Simulation summary

DFT (r2SCAN) predicts that CaB₃F₁₂ (P6₃/m, hexagonal) has a mean atomic volume of 12.5 A^3/atom. r2SCAN+rVV10 gives In₂Se (P6₃/mmc, hexagonal) an electronic density of states at the Fermi level N(EF) of 0.28 per eV per atom.